Within DFT-r2SCAN, Te_Nb at the (112) CTB in Nb (Im3̄m, No. 229) (after a lateral shift from the ideal structure) is found to have a tellurium Bader net charge at the nearest site to the fault plane of -1.10 e, a d_NN(Te), site closest to fault plane of 2.88 angstrom, a Bader charge of Te far from the fault of -1.10 e, a nearest-neighbor distance of Te far from the fault of 2.922 angstrom and a defect relaxation volume away from the fault, in the bulk-like region of 2.5 Å3.
Cleavage along a (111) plane doped with Te at Si sites in Si (Fd3̄m, No. 227) (1.95 Te atoms/nm² (1 per 4 primitive surface cells), charge-neutral supercell, cleaved between atomic layers 2.36 Å apart, Te on the relaxed cleavage surface) was studied in DFT-r2SCAN, where its partial charge on tellurium from Bader analysis equals -0.51 e, its shortest Te-Si interatomic distance equals 2.617 angstrom and its signed perpendicular distance Δz of Te above the outermost atom of the host equals -0.03 angstrom.
Within DFT-r2SCAN, Te_As at the (111) intrinsic stacking fault in AlAs (aluminum arsenide) (F4̄3m, No. 216) (charge state +1) is found to have a tellurium Bader net charge at the nearest site to the fault plane of -1.49 e, a d_NN(Te), site closest to fault plane of 2.691 angstrom, a Bader charge of Te far from the fault of -1.49 e and a nearest-neighbor distance of Te far from the fault of 2.688 angstrom.
Te substituting for Mo at the unstable stacking fault for 1/2[11̄1] slip on (110) in Mo (Im3̄m, No. 229) was studied in DFT-r2SCAN, where its tellurium Bader net charge at the nearest site to the fault plane equals -0.66 e, its d_NN(Te), site closest to fault plane equals 2.773 angstrom, its Bader charge of Te far from the fault equals -0.69 e, its nearest-neighbor distance of Te far from the fault equals 2.785 angstrom and its defect relaxation volume away from the fault, in the bulk-like region equals 3.9 Å3.
Te_P at the (111) CTB in GaP (gallium phosphide) (F4̄3m, No. 216) (rotation twin, q = +1) was studied in r²SCAN (VASP), where its tellurium Bader net charge at the nearest site to the fault plane equals -0.5 e, its d_min(Te–Ga) at the site closest to the fault plane equals 2.646 angstrom, its distance of the Te atom from its nominal position when occupying the site nearest the fault plane equals 0.00 angstrom, its Bader charge of Te far from the fault equals -0.5 e, its distance from Te to its nearest Ga neighbor in the bulk-like region far from the fault equals 2.644 angstrom and its off-site shift Δr(Te) at a site remote from the fault equals 0.00 angstrom.
Within r²SCAN (VASP), tellurium on an antimony site at an antiphase domain boundary lying on (110) in GaSb (gallium antimonide) (F4̄3m, No. 216) (charge state +1) is found to have a tellurium Bader net charge at the nearest site to the fault plane of -0.4 e, a d_min(Te–Ga) at the site closest to the fault plane of 2.779 angstrom, a distance of the Te atom from its nominal position when occupying the site nearest the fault plane of 0.03 angstrom, a Bader charge of Te far from the fault of -0.5 e, a distance from Te to its nearest Ga neighbor in the bulk-like region far from the fault of 2.761 angstrom and an off-site shift Δr(Te) at a site remote from the fault of 0.00 angstrom.
Te_Ag at the (111) intrinsic stacking fault in Ag (Fm3̄m, No. 225) was studied in r²SCAN (VASP), where its tellurium Bader net charge at the nearest site to the fault plane equals -0.2 e, its d_min(Te–Ag) at the site closest to the fault plane equals 2.974 angstrom, its distance of the Te atom from its nominal position when occupying the site nearest the fault plane equals 0.01 angstrom, its Bader charge of Te far from the fault equals -0.2 e, its distance from Te to its nearest Ag neighbor in the bulk-like region far from the fault equals 2.972 angstrom and its off-site shift Δr(Te) at a site remote from the fault equals 0.00 angstrom.
Te_Re at the (0001) I2 stacking fault in Re (P6₃/mmc, No. 194) was studied in DFT-r2SCAN, where its tellurium Bader net charge at the nearest site to the fault plane equals -0.15 e, its d_NN(Te), site closest to fault plane equals 2.857 angstrom, its Bader charge of Te far from the fault equals -0.17 e, its nearest-neighbor distance of Te far from the fault equals 2.817 angstrom and its defect relaxation volume away from the fault, in the bulk-like region equals 5.2 Å3.
Within DFT-r2SCAN, substitutional Te on the Si site at the (4,2) single Shockley stacking fault on the (0001) plane in SiC (P6₃mc, No. 186) (6H polytype, Zhdanov stacking sequence running towards the silicon face, in the 0 charge state) is found to have a tellurium Bader net charge at the nearest site to the fault plane of 1.24 e, a d_NN(Te), site closest to fault plane of 2.086 angstrom, a Bader charge of Te far from the fault of 1.21 e, a nearest-neighbor distance of Te far from the fault of 2.094 angstrom and a defect relaxation volume away from the fault, in the bulk-like region of 11.0 Å3.
Within r²SCAN (VASP), Te_Al at the (111) CTB in Al (Fm3̄m, No. 225) is found to have a tellurium Bader net charge at the nearest site to the fault plane of -1.5 e, a d_min(Te–Al) at the site closest to the fault plane of 2.913 angstrom, a distance of the Te atom from its nominal position when occupying the site nearest the fault plane of 0.00 angstrom, a Bader charge of Te far from the fault of -1.6 e, a distance from Te to its nearest Al neighbor in the bulk-like region far from the fault of 2.913 angstrom and an off-site shift Δr(Te) at a site remote from the fault of 0.00 angstrom.
Te on P's site at the coherent twin boundary on (111) in BP (F-43m) (a rotation twin, charge +1) was studied in r²SCAN (VASP), where its tellurium Bader net charge at the nearest site to the fault plane equals 0.0 e, its d_min(Te–B) at the site closest to the fault plane equals 2.180 angstrom, its distance of the Te atom from its nominal position when occupying the site nearest the fault plane equals 0.01 angstrom, its Bader charge of Te far from the fault equals 0.0 e, its distance from Te to its nearest B neighbor in the bulk-like region far from the fault equals 2.176 angstrom and its off-site shift Δr(Te) at a site remote from the fault equals 0.00 angstrom.
Within DFT-r2SCAN, Te_N at the (112̄0) prismatic stacking fault in GaN (gallium nitride) (P6₃mc, No. 186) (fault vector 1/2[11̄01], defect charge q = +1) is found to have a tellurium Bader net charge at the nearest site to the fault plane of -0.72 e, a d_NN(Te), site closest to fault plane of 2.439 angstrom, a Bader charge of Te far from the fault of -0.68 e and a nearest-neighbor distance of Te far from the fault of 2.432 angstrom.
Within DFT-r2SCAN, cleavage through a sheet of Te on Cu sites in the (111) plane of Cu (Fm-3m) (4.52 Te per nm² or 1 per 4 primitive cells of the plane, neutral cell, cut between atomic planes 2.06 Å apart, with Te on the relaxed surface after cleaving) is found to have a partial charge on tellurium from Bader analysis of -0.26 e, a shortest Te-Cu interatomic distance of 2.743 angstrom and a signed perpendicular distance Δz of Te above the outermost atom of the host of 1.07 angstrom.
Within DFT-r2SCAN, tellurium on a nitrogen site at an I1-type (0001) stacking fault in AlN (aluminum nitride) (P6₃mc, No. 186) (charge state +1) is found to have a tellurium Bader net charge at the nearest site to the fault plane of -1.60 e, a d_NN(Te), site closest to fault plane of 2.401 angstrom, a Bader charge of Te far from the fault of -1.61 e and a nearest-neighbor distance of Te far from the fault of 2.398 angstrom.